Computed values

With r2SCAN, we obtain for Nb2La2N5 [C2/m, #12] a colour CIELAB (L*) of 59, a colour CIELAB (a*) of 1, a colour CIELAB (b*) of -5 and a colour CIELAB (C*) of 5. Calculations on Fe6LaSi6 [P6/mmm, #191] with r2SCAN yield a colour CIELAB (L*) of 76, a colour CIELAB (a*) of -3, a colour CIELAB (b*) of 4 and a colour CIELAB (C*) of 5. Calculations on Ba3Au4Sn4 [Immm] with r2SCAN yield a colour CIELAB (L*) of 76, a colour CIELAB (a*) of 2, a colour CIELAB (b*) of 10 and a colour CIELAB (C*) of 10. Calculations on InAgCuLa [F-43m, #216] with r2SCAN yield a colour CIELAB (L*) of 81, a colour CIELAB (a*) of 0.00, a colour CIELAB (b*) of 21 and a colour CIELAB (C*) of 21. With r2SCAN, we obtain for LaPt2Sn [P63/mmc] a colour CIELAB (L*) of 67, a colour CIELAB (a*) of 9, a colour CIELAB (b*) of -2 and a colour CIELAB (C*) of 9. With r2SCAN, we obtain for CoSc3La [Pm-3m, #221] a colour CIELAB (L*) of 78, a colour CIELAB (a*) of 0.00, a colour CIELAB (b*) of -5 and a colour CIELAB (C*) of 5. With r2SCAN, we obtain for HfPt12Sn3 [P4/mmm] a colour CIELAB (L*) of 83, a colour CIELAB (a*) of -3, a colour CIELAB (b*) of 3 and a colour CIELAB (C*) of 4. With r2SCAN, we obtain for ordered AgIn0.5Al0.5 [P4/mmm, #123] a colour CIELAB (L*) of 90, a colour CIELAB (a*) of 0.00, a colour CIELAB (b*) of 5 and a colour CIELAB (C*) of 5.